We ran SOGGA on the (001) surface plane of orthorhombic YNiGa2 (space group Cmcm, orthorhombic) (t_film = 6.6 Å) (remark: doubtful: it includes the strain energy of another functional's geometry) and found that its surface energy per unit area is 1.77 J/m^2.
We ran hybrid DFT (HSE06) on the (11-20) surface plane of rhombohedral Co3Cu (space group R-3m, rhombohedral) (t_film = 4.9 Å) (remark: doubtful: it includes the strain energy of another functional's geometry) and found that its surface energy per unit area is 1.91 J/m^2.
We ran DFT (LDA) on the (001) surface plane of monoclinic MgIrO4 (space group P2_1/c, monoclinic) (t_film = 5.0 Å) (remark: doubtful: it includes the strain energy of another functional's geometry) and found that its surface energy per unit area is 1.69 J/m^2.
When the (001) surface plane of monoclinic Li4SeO5 (space group C2/c, monoclinic) (t_film = 15.5 Å) is calculated with DFT-PBEsol, the surface energy per unit area is 0.63 J/m^2.
We ran hybrid DFT (HSE06) on the (001) surface plane of epsilon-Au3In (t_film = 15.4 Å) (remark: doubtful: it includes the strain energy of another functional's geometry) and found that its surface energy per unit area is 0.65 J/m^2.
When the (101) surface plane of tetragonal W5Mo (space group P4/mmm, tetragonal) (t_film = 12.0 Å) is calculated with hybrid DFT (HSE06) (remark: doubtful: it includes the strain energy of another functional's geometry), the surface energy per unit area is 4.20 J/m^2.
When the (10-11) surface plane of rhombohedral Rh4Cu (space group R-3m, rhombohedral) (t_film = 6.9 Å) is calculated with DFT-PBEsol, the surface energy per unit area is 2.71 J/m^2.
We ran rev-vdW-DF2 on the (001) surface plane of monoclinic CaMg2Cu2 (space group C2/m, monoclinic) (t_film = 10.0 Å) (remark: doubtful: it includes the strain energy of another functional's geometry) and found that its surface energy per unit area is 0.88 J/m^2.
We ran PET-OMat-S (machine-learned potential) on the (100) surface of Ru4FeIr4 (space group I4/mmm) (8.0 Å film) and found that its surface energy per unit area is 2.87 J/m^2.
When the (11-20) surface of GaAlPAs (space group P3m1) (7.8 Å film) is calculated with MS2 (remark: doubtful: it includes the strain energy of another functional's geometry), the surface energy per unit area is 0.77 J/m^2.
We ran HSE12s on the (100) surface plane of monoclinic Ag4Al7 (space group C2/m, monoclinic) (t_film = 9.1 Å) (remark: doubtful: it includes the strain energy of another functional's geometry) and found that its surface energy per unit area is 0.85 J/m^2.
When the (100) surface plane of tetragonal TlGaSe2 (space group I4/mcm, tetragonal) (t_film = 4.0 Å) is calculated with DFT (r2SCAN), the surface energy per unit area is 0.25 J/m^2.
We ran DFT (r2SCAN) on the (11-20) surface plane of rhombohedral CoNiCu3 (space group R3m, rhombohedral) (t_film = 7.4 Å) and found that its surface energy per unit area is 2.13 J/m^2.
When the (10-10) surface of V5Cr (space group P63/mmc) (4.3 Å film) is calculated with DFT (r2SCAN), the surface energy per unit area is 2.74 J/m^2.
When the (010) surface plane of monoclinic ordered In0.5Ga0.5P0.75As0.25 (space group Cm, monoclinic) (t_film = 8.1 Å) is calculated with PET-OMat-S (machine-learned potential), the surface energy per unit area is 0.50 J/m^2.
We ran SevenNet-0+D3(BJ) (machine-learned potential) on the (010) surface plane of orthorhombic In3As2Sb (space group Cmc2_1, orthorhombic) (t_film = 11.4 Å) and found that its surface energy per unit area is 0.58 J/m^2.
When the (100) surface plane of orthorhombic MgHf2In3 (space group Cmmm, orthorhombic) (t_film = 8.3 Å) is calculated with PET-OMAD-S (machine-learned potential), the surface energy per unit area is 1.41 J/m^2.
We ran DFT (r2SCAN) on the (110) surface plane of tetragonal Sc2FeIn (space group P4/mmm, tetragonal) (t_film = 6.7 Å) and found that its surface energy per unit area is 1.23 J/m^2.
We ran DFT-PBEsol on the (100) surface of InAlSe2 (space group I4/mcm) (12.2 Å film) and found that its surface energy per unit area is 0.18 J/m^2.
We ran hybrid DFT (HSE06) on the (11-20) surface plane of hexagonal VMo2CrN4 (space group P-6m2, hexagonal) (t_film = 6.9 Å) (remark: doubtful: it includes the strain energy of another functional's geometry) and found that its surface energy per unit area is 2.82 J/m^2.
We ran HISS on the (110) surface plane of tetragonal La2AsSe (space group P4/mmm, tetragonal) (t_film = 15.2 Å) (remark: doubtful: it includes the strain energy of another functional's geometry) and found that its surface energy per unit area is 0.59 J/m^2.
We ran DFT-PBEsol on the (10-10) surface plane of trigonal In2GaAs2Sb (space group P-3m1, trigonal) (t_film = 3.4 Å) and found that its surface energy per unit area is 0.72 J/m^2.
When the (110) surface plane of monoclinic Sc8FeCu2 (space group C2/m, monoclinic) (t_film = 13.4 Å) is calculated with DFT (LDA) (remark: doubtful: it includes the strain energy of another functional's geometry), the surface energy per unit area is 1.53 J/m^2.
We ran optPBE-vdW on the (10-10) surface of La3Pd2NiSn3 (space group P-62m) (19.7 Å film) (remark: doubtful: it includes the strain energy of another functional's geometry) and found that its surface energy per unit area is 1.12 J/m^2.